Computed values

| Formula | Symmetry | Case | Theory | Remark | Result |
|---|---|---|---|---|---|
| ordered In$_{0.4}$Ga$_{0.2}$Al$_{0.4}$As | Imm2 | - | LDA | - | cell volume per atom 24 A^3/atom |
| InIrFeHf | F$\bar{4}$3m | ε$_{biax}$ = +2.4% in the (110) plane, all other strains zero | r2SCAN | - | density of states N(E) averaged over approximately E$_F$ ± 0.2 eV 0.201 states/eV per atom; ⟨v$_F$⟩ 1.952 10⁵ m/s; elastic strain energy 25.32 meV per atom; half-trace of the in-plane stress tensor (compression negative) 9.946 GPa |
| AuV$_2$Ti$_2$ | I4/mmm | - | PBEsol | - | B$_0$ 165 GPa |
| SnI$_3$ | C2/m | - | r2SCAN+D3(BJ) | - | computed smallest direct gap 2.048 eV |
| Ge$_3$Pb$_5$ | P$\bar{4}$3m | - | HSE06 | - | computed VBM–CBM gap 0.0 eV |
| Pd$_9$Al$_2$Mn | P$\bar{3}$m1 | - | BEEF-vdW | - | density of states N(E) averaged over approximately E$_F$ ± 0.4 eV 0.800 states/eV per atom; spin polarisation near the Fermi level 3.27 %; maximum atom-resolved spin moment 4.002 μB |
| ordered Mg$_{0.8}$Zn$_{0.2}$Se | R3m | under 1.5 GPa pressure | r2SCAN | - | ΔV/V$_0$ -2.689 % |
| Mg2Co3Ga | R-3m | -1% biaxial strain in the (0001) plane | PBEsol+DMFT | - | largest screened d-shell local moment in the paramagnetic phase 0.692 μB; largest instantaneous d-electron local moment 1.497 μB; mass enhancement factor 2.391 |
| CdLiFrTeSe | C222$_1$ | - | r2SCAN | - | directional harmonic mean hole mass ⟨1/m$_h$*⟩⁻¹ 0.553 m0 |
| ordered LiBa$_{0.5}$Sr$_{0.5}$Sb | P$\bar{4}$m2 | - | r2SCAN | - | formation energy per atom -1.0 eV atom⁻¹ |
| ordered Rb$_{1.5}$K$_{0.5}$O | P$\bar{4}$m2 | - | HSE06 | - | m$_e$* 0.38 m0 |
| In$_2$Al$_2$V$_2$Hf | Imm2 | - | LDA | doubtful: it includes the strain energy of another functional's geometry | formation energy per atom -0.1 eV atom⁻¹ |
| Ba2CuO2F2 | I4/mmm | - | PBEsol | - | elastic constant C$_{33}$ 138.4 GPa; elastic constant C$_{44}$ 25.43 GPa; Voigt-Reuss-Hill Poisson ratio ν$_{VRH}$ 0.311; longitudinal acoustic velocity (polycrystalline average) 4.758 km s⁻¹; polycrystalline shear wave velocity 2.490 km s⁻¹; Debye temperature from elastic constants 331.9 K |
| WSnSrO$_6$ | P312 | - | PBE0-1/3 | without LO-TO splitting | highest phonon wavenumber at q = 0 (without LO–TO splitting) 821 cm^-1 |
| FeCuBaYO$_5$ | P4mm | uniaxial strain ε = +2% along [001] | PBEsol | not the ground state | density of states N(E) averaged over approximately E$_F$ ± 0.2 eV 0.220 states/eV per atom; spin polarisation near the Fermi level -17.78 %; maximum atom-resolved spin moment 3.262 μB; elastic strain energy 1.355 meV per atom; uniaxial stress σ (positive in tension) 1.712 GPa |
| SrPb2SnO | P4/mmm | - | r2SCAN | without LO-TO splitting | highest phonon wavenumber at q = 0 (without LO–TO splitting) 331 cm^-1 |